compound, case, functional, remark, transition-state energy relative to the isolated neutral passivated site and gas-phase HCl [eV], final-state energy minus the summed energies of the separate neutral passivated site and gas-phase HCl molecule [eV], reaction energy at infinite separation of reactants and products [eV]
"near-interface Si dangling bond (back bonds: 2 Si, 1 O) in SiO2 on Si(001)", "1.2 Å into the Si from interface 1, total charge 0, reaction: Si-H + HCl → Si-Cl + H2", HSE06, one path at one site in one model; not checked against measurements, 1.65, -0.61, -0.62